Calculated properties

Formula & Symmetry & Case & Method & Remark & Result \\
\hline
hydroxylated monoclinic HfO2(-111), with 2.3 terminal OH and 2.3 bridging OH per nm², then modified (OH replaced by F: 3.1 per nm²) & - & recoil ejection of F from the surface, kick along the outward normal to the F atom, which has 2 F-Hf bonds to the surface and lies 1.11 Å below the highest atom, 1.31 nm² cell at 0 K & r²SCAN & not checked against measurements & energy cost of removing a neutral fluorine atom with all atomic positions fixed 7.43 eV \\
RhCl(PF3)2 adsorbed on Rh(211) precovered with 4.5 Si per nm² & - & 1.78 nm² cell & rev-vdW-DF2 & a bond is so stretched that an adsorbate may be little more than its pieces; it may split as it lands & shortest adsorbate-to-substrate Rh–Si bond distance 2.40 angstrom; shortest adsorbate-surface Rh-Rh bond length 2.80 angstrom; shortest adsorbate-to-substrate Cl–Rh bond distance 2.42 angstrom; longest Rh-P bond length in the adsorbate 2.25 angstrom; longest F-P bond length in the adsorbate 1.59 angstrom \\
surface-fluorinated bixbyite Y$_2$O$_3$(111) (F coverage: 3.1 atoms/nm²) & - & top Y atom (originally bonded to 3 O and 3 F) carrying 1 py (py = pyridine), 1.94 nm² surface cell & r2SCAN+rVV10 & a state may be metastable & q$_{Bader}$(Y) 2.26 e; total Bader charge of the ligands 0.04 e; outward displacement of the Y atom 0.18 angstrom; shortest surface bond of the Y atom 2.22 angstrom; remaining back-bond count of the Y atom to the surface 6 \\
V_O carrying 2 extra H atoms near the amorphous SiO$_2$/orthorhombic Hf$_{0.5}$Zr$_{0.5}$O$_2$(100) interface & - & 0.6 Å deep in a-SiO$_2$, measured from interface 1 & HSE06 & one site in one model; this method missed its lab check & (+2/0) charge transition level above the VBM of orthorhombic Hf$_{0.5}$Zr$_{0.5}$O$_2$ 3.95 eV \\
unfunctionalized AlN(10$\bar{1}$0) & - & ordered monolayer of the carboxylic acid C5H10O2 (R-COOH → RCOO* + H*, R = butyl, H* on a surface anion) & rev-vdW-DF2 & not checked against measurements; a small difference, which magnifies errors & differential reaction energy per molecule from 2.59 to 3.24 molecules/nm² (negative = favorable) -4.8 eV; differential reaction energy per molecule from 3.24 to 4.32 molecules/nm² (negative = favorable) -2.5 eV \\
diamond cubic Si & Fd-3m & Au on Si's site next to interstitial Li, charge -1, Cs but nearly C3v symmetry, atom: the defect's Li, with 1 Au and 9 Si as neighbours & RPBE at r2SCAN's lattice & - & highest local vibrational mode (LVM) frequency with only this atom allowed to move (64-site supercell, single-k-point sampling) 450 cm^-1 \\
gas-phase protolysis Rh(Me-amd)(CO)$_2$ + N$_2$H$_4$ → Rh(NH$_2$NH)(CO)$_2$ + HMe-amd & - & HMe-amd: N,N'-dimethylacetamidine, Me-amd: N,N'-dimethylacetamidinate & ωB97X-D3(BJ) & - & molar reaction entropy Δ$_r$S at T = 298 K and p = 1 bar 21.6 J/(mol K); change in zero-point energy on reaction 2.8 kJ mol⁻¹ \\
a bilayer of ZrSSe (Se-Zr-S from the bottom) on ZrSe2 with its upper layer shifted 7/12 of the cell's long diagonal from AbC CaB stacking & - & sites lettered from the bottom, anions in capitals, strained to a common lattice, AbC AbC is at 1/3 & r2SCAN+rVV10 & not checked against measurements & ΔE relative to AbC AbC stacking 30.38 meV per unit cell; perpendicular distance between facing atomic planes of neighbouring layers 3.269 angstrom; Δφ (electrostatic potential in vacuum, above minus below) 82.6 mV \\
MgZnO$_2$ in space group Pmc2₁ with 3.12% Ga substitution on the Zn sublattice, 6.6×10²⁰ cm⁻³ & - & ordered alloy, neutral dopants in a periodic supercell, undoped r2SCAN lattice parameters, without SOC & TASK on r2SCAN geometries & not checked against measurements & v$_{doped}$/v$_{undoped}$ (band velocity at the Fermi surface, supercell folding corrected) 1; unfolded spectral weight at the Fermi wave vector k$_F$ 98 %; Ga contribution to the band at the Fermi level 3.1 %; pre-doping band weight on the replaced atom at E$_F$ 1.1 % \\
bulk SnF4 & I4/mmm & etch reaction SnF4(s) + 2 THF(g) → SnF4(THF)2(g) & RPBE//r2SCAN+rVV10 & only r2SCAN+rVV10 has a lab check's verdict & overall energy of reaction per atom etched -0.48 eV \\
amorphous indium-gallium oxide (2:1 In:Ga) & - & O atom (neighbours Ga at 1.84 Å (which has 4 O), In at 2.18 Å (6 O), In at 2.20 Å (5 O); 2.19 Å from the defect) at an O vacancy (charge +2; the missing O was bonded to 2 In and 1 Ga; nearest metals In at 2.0 Å, In at 2.1 Å, Ga at 2.4 Å, In at 2.9 Å and Ga at 3.4 Å) & r2SCAN with half a core hole & such values missed their lab check; a learned potential made the glass; includes a lasting rearrangement of the glass & chemical shift of the O K absorption edge onset vs. the same atom with the defect absent 0.12 eV; O K-edge XAS centroid shift vs. the same atom in the defect-free structure -0.46 eV \\
wurtzite GaN & P63mc & Be on Ga's site next to F on N's site, net spin 1 μB at charge 0 and 0 μB at charge -1 & r2SCAN + one-dimensional multiphonon theory with HSE06 coupling & one charge is never the lowest (negative U); such values missed their lab check badly, and real capture can be far faster & electron capture cross-section σ$_n$ at 300 K via direct multiphonon emission, defect charge q = 0 before capture 6.3e-16 cm² \\
the reaction CH3CH2OH* → CH2CH2OH* + H* on Mo(110) precovered with 1.7 PhEt per nm² & - & 1.75 nm² cell, PhEt: ethylbenzene & r2SCAN+rVV10//rev-vdW-DF2 & the same calculation in rev-vdW-DF2 missed its lab check on clean surfaces' barriers; the search may have missed a lower arrangement of the layer; the clean surface's cell may differ in width & E$_{TS}$(covered) − E$_{TS}$(clean), both relative to the gas phase 0.32 eV \\
the aqueous cleavage of the Si-O bond of SiF3-OSiH3 (a cluster model of SiO2) by water & - & 6 further explicit waters, in pure water, associative path & ωB97M-V/C-PCM//B3LYP-D4 & this method missed its lab check; rough, as its top isn't a saddle & Δ‡G at 25 °C (greatest increase from the reactants or any preceding local minimum, counting those off the path) 33.6 kJ mol⁻¹; log10 of the per-bond transition state theory rate in s⁻¹ at 25 °C in pure H2O 6.9 \\
surface dissociation step CH$_3$CH$_2$CH$_2$C* + * → CH$_3$CH$_2$CHC* + H* on Co/Si-terminated CoSi$_2$(110) & - & - & rev-vdW-DF2 & - & TS C···H distance (bond cleavage) 1.72 angstrom; magnitude of the imaginary vibrational wavenumber at the saddle point, slab kept rigid 737 cm^-1; transition-state net Bader charge of the adsorbate -1.56 e; zero-point vibrational energy correction to the forward reaction barrier -0.15 eV \\
(0001) face of β-Si$_3$N$_4$ bearing 6.0 NH$_2$ and 6.0 NH per 100 Å² & - & reaction N-H* + W(NtBu)2(NMe2)2 → N-W(NtBu)(NHtBu)(NMe2)2* (addition across a double bond), 1.50 nm² supercell & r2SCAN+rVV10 & - & surface-normal dipole change per cell (outward positive), from the surface before the step to the adsorbed products 0.06 e Å \\
HfSiO4 & I41/amd & Al on Si's site next to a vacancy of O, charge 0, spin 1/2, about Cs symmetry, nucleus: O with 1 Si at 1.65 Å and 2 Hf at 2.15 to 2.24 Å, 3.85 Å from the atom with the most spin & HSE06 & - & principal component of A(¹⁷O) with the smallest absolute value -11.2 MHz; intermediate-magnitude principal value of the ¹⁷O hyperfine tensor -11.4 MHz; ¹⁷O HFC principal value A$_{ii}$ (greatest in magnitude) -17.8 MHz; core contribution to the ¹⁷O Fermi contact term 0.86 MHz \\
a-In–Ga–Zn–O with cation ratio In:Ga:Zn = 2:3:1 & - & O atom (bonded to 2 In and 1 Ga at 1.86 to 2.22 Å), quenched, defect-free, sample ID 4 & LAK on r2SCAN geometries & such values missed their lab check; a learned potential made the glass & ¹⁷O C_Q 3.21 MHz \\
amorphous indium-gallium oxide (1:5 In:Ga) & - & O atom (bonded to 2 In and 1 Ga; 2.53 Å from the defect) at interstitial H (charge -1; as a hydroxyl; nearest metals Ga at 2.3 Å, Ga at 2.7 Å, Ga at 2.7 Å, Ga at 2.7 Å and In at 2.8 Å) & HSE06 on r2SCAN geometries & such values missed their lab check; a learned potential made the glass; metals trap two of the electrons, and in HSE06 such forms are almost never as stable as charge +1; includes a lasting rearrangement of the glass & ¹⁷O C_Q 4.61 MHz \\
bare hexagonal La2O3(0001) & - & ordered monolayer of the phosphonic acid C10H6F17O3P (R-PO(OH)2 → RPO3H* + H*, R = 1H,1H,2H,2H-perfluorodecyl, H* on a surface anion) & rev-vdW-DF2 & this kind of calculation missed its lab check; at one density or more, protons moved, so the layer isn't quite the equation's product; at one density or more, includes a rearrangement of the surface & surface coverage that minimizes the energy per molecule (out of 2.49, 2.99 and 3.74) 2.99 molecules/nm² \\
bare anatase TiO$_2$(001) surface & - & etch step *TiCl3 + HCl(g) → *TiCl3-Cl + H (on 1 Cl) (HCl splitting its H-Cl bond; once the site has reacted with 3 HCl), 1.28 nm² surface cell & r2SCAN+rVV10 & other bonds change too; the product isn't quite the equation's; the surface is metastable, as it has a lower form & zero-point energy correction to the reaction energy, from separated reactants to product 0.06 eV \\
diamond-cubic Ge & Fd-3m & P on Ge's site next to a vacancy of Ge, at the measured lattice, charge -2, spin 1/2, about Cs symmetry, nucleus: Ge with 4 Ge at 2.45 to 2.49 Å, 4.33 Å from the atom with the most spin, mean of 2 alike & HSE06 & probably depends on the cell's size; sensitive to the k-mesh & spin density integrated over the atom's Voronoi cell 0.037 electrons; integrated s spin density inside the atomic PAW sphere 0.003 electrons; p-orbital spin population in the atom's PAW sphere 0.019 electrons; atomic d spin population ρ$_d$ (PAW sphere) 0.001 electrons \\
tetragonal TiSrO$_3$ & I4/mcm, No. 140 & magnesium atom occupying a titanium lattice site next to a fluorine atom occupying an oxygen lattice site ($\mathrm{Mg_{Ti}}$–$\mathrm{F_{O}}$), charge 0, spin 1/2, on the O site with 4 Sr and 2 Ti at a mean 2.49 Å, about C1 symmetry, nucleus: F with 1 Mg at 2.02 Å, 1 Ti at 2.13 Å and 2 Sr at 2.63 Å, part of the defect, 2.84 Å from the atom with the most spin & HSE06 & this charge is never the stable one; some of the distortion may be the host's own; in a test radical the isotropic part was over 25% off the all-electron value & principal value of A(¹⁹F) with the smallest magnitude -3.57 MHz; principal value of A(¹⁹F) with the second-largest magnitude -8.50 MHz; largest-magnitude principal value of the ¹⁹F hyperfine tensor -8.72 MHz; core spin-polarization component of the ¹⁹F isotropic HFCC 0.50 MHz \\
InP & - & indium-site vacancy next to a selenium atom occupying a phosphorus lattice site ($\mathrm{V_{In}}$–$\mathrm{Se_{P}}$), q = -1, S = 1/2, approximate Cs symmetry & r2SCAN on HSE06 geometries & - & integrated spin density summed over all In sites 0.03 electrons; integrated spin density summed over all P sites 0.97 electrons; integrated spin density summed over all Se sites 0.00 electrons \\